Formula; Space group; Theory; Calculated offset of the absorption onset above the band gap [eV]; Direct absorption onset at α = 10 μm⁻¹ [eV]; Coefficient of direct absorption for 589 nm light [per μm]; Ideal solar conversion efficiency of a 0.5 micron thick PV cell without phonon-assisted absorption [%]
SnAu₂BaSe₄; C222₁, no. 20; r²SCAN+rVV10 shifted to the HSE06 gap; 0.10; 2.28; 4.7; 28.1